VRuO5 (No. 13) | r2SCAN+rVV10 | volume: 10 Å³/atom
RbN (No. 71) | r2SCAN | density: 3.26 g/cm³ | energy above competing phases: 72 meV/atom | cohesive energy: 2.84 eV/atom
SnCa2S4 (No. 11) | r2SCAN | volume: 23 Å³/atom
FeY2S5 (No. 14) | HSE06+D3 | computed band gap: 1.6 eV
SnAlMn4Ge (No. 129) | r2SCAN (remark: the magnetic order is undecided) | largest atomic moment: 3.91 μB | magnetisation: 0.00 T | size of the spin polarisation at Fermi level: 0.00 % | lead of parallel spins over the best other order: -59 meV per magnetic atom
barium hexaboride(211) surface (No. 221) | r2SCAN | work function: 3.4 eV; vs measured: BaB6 (Pm-3m): work function 3.4 eV (thermionic emission)
SrSi8 (No. 164) | r2SCAN | bulk modulus: 80 GPa
AlBe7La8Ge4Si4 (No. 186) | r2SCAN (remark: the magnetic order is undecided) | net moment: 0.2 μB/atom
HgAs2S4 (No. 14) | HSE06 | computed band gap: 2.8 eV
ScNb3Mn4Be4 (Pmm2) | r2SCAN | bulk modulus: 112 GPa
Al10Ga2O17 (No. 160) | r2SCAN | energy of formation: -3.0 eV/atom
HgPtCs2(10-10) surface (No. 164) | r2SCAN | work function: 1.6 eV